We ran RPBE//rev-vdW-DF2 on the reaction H2* → 2 H* on Al-terminated RuAl(100) precovered with 1.9 tmm per nm² (1.07 nm² cell, tmm: trimethylenemethane) (remark: not checked against measurements) and found that its ΔE_rxn (species adsorbed separately) is -0.25 eV.
When CH₂NCH₂* → CH₂N* + CH₂* on Si-terminated PtSi(011) (b < a < c) is calculated with RPBE//rev-vdW-DF2 (remark: not checked against measurements), the ΔE_rxn (species adsorbed separately) is 0.04 eV.
We ran rev-vdW-DF2//r2SCAN+rVV10 on the reaction BuNH2 → C4H10N* + H* (by C-H scission; BuNH2 = butylamine) on Mo(110) (clean surface) (1.12 nm² cell) (remark: not checked against measurements) and found that its energy change of reaction from isolated reactants to adsorbed products is -1.86 eV.
When the reaction Ir(hfac)(CO)* → Ir(hfac)* + CO* on Ir(111) (hfac: hexafluoroacetylacetonate) is calculated with r2SCAN+rVV10//rev-vdW-DF2 (remark: this method puts whole depositions too far uphill), the ΔE_rxn (species adsorbed separately) is 0.15 eV.
We ran rev-vdW-DF2//r2SCAN+rVV10 on the reaction [C4H7O]* + Ru(tmm)(CO)3 → [C4H7O]Ru(tmm)(CO)2* + CO (Ru(tmm)(CO)3 = tricarbonyl(trimethylenemethane)ruthenium) at a full inhibitor layer of butanal (bound by butanal → C4H7O* + ½ H2; 3.8 per nm²), less one molecule per cell, on Ru(0001) (clean surface) (1.57 nm² cell) (remark: not checked against measurements; the separated products may be too high) and found that its overall energy change of reaction from isolated reactants to isolated products is 0.05 eV.
We ran rev-vdW-DF2 on the reaction CHC* → C2* + H* on Si-terminated ZrSi2(021) (axes c < a < b) (remark: not checked against measurements) and found that its ΔE_rxn (species adsorbed separately) is -0.05 eV.
When the etch step (*Si)SiCl3 → *SiCl + SiCl2(g) (SiCl2 leaving) on Si(111), with one H on each top Si atom (1.15 nm² cell) is calculated with r2SCAN+rVV10 (remark: this method missed its lab check on desorption), the ΔE to the separated products is 2.00 eV and the desorption energy (E_des) of the gas-phase product is 0.28 eV.
We ran RPBE//rev-vdW-DF2 on I atom transfer from adsorbed SiFI to the Si-terminated Mo₃Si(110) surface, leaving SiF* (remark: not checked against measurements) and found that its ΔE_rxn (species adsorbed separately) is -0.08 eV.